formula	space group	case	functional	remark	result
IrSi	Pnma	Ge migration by the vacancy mechanism, on Si's site, paired with a vacancy of Si, axes b < a < c	RPBE on r2SCAN geometries	not checked against measurements	solute-vacancy binding energy (positive if they attract) 0.12 eV
sapphire (aluminum(III) oxide)	-	yttrium-carbon pair (YAl–CAl), net charge +1 e	r²SCAN	-	Bader charge of O (one atom 1.1 Å from the defect's centre) -1.36 e; Bader charge of O (one atom 1.8 Å from the defect's centre) -1.54 e; Bader charge of O (one atom 2.0 Å from the defect's centre) -1.38 e; Bader charge of O (one atom 2.3 Å from the defect's centre) -1.63 e; Bader charge of O (one atom 2.5 Å from the defect's centre) -1.64 e; Bader charge of O (one atom 2.7 Å from the defect's centre) -1.38 e